Computed values

compound; system; functional; remark; result
CsCl-type RuSi(110) with one O adatom per surface cell; 96 Å² surface cell; r²SCAN; "not checked against measurements; a wider cell would probably scatter more"; "k∥-conserving fraction of electron reflection 0.92; fraction of electron reflection that is interband 0.19"
elementary step cyclo[C(CH2CH2)CHCHCHCH]* + O* -> cyclo[C(CHCH2)CHCHCHCH]* + OH* on the Ru(10-11) surface; -; harmonic transition-state theory on r²SCAN+rVV10//rev-vdW-DF2; "the same calculation in rev-vdW-DF2 missed its lab check on barriers; only an estimate, as no saddle converged"; "log10 k_fwd (s⁻¹ per site, unit coverages) at 200 °C 2.4; log10 k_fwd (s⁻¹ per site, unit coverages) at 300 °C 4.3; log10 k_fwd (s⁻¹ per site, unit coverages) at 400 °C 5.6; log10 of the reverse rate constant in s⁻¹ at 300 °C, per site at unit coverages 1.7"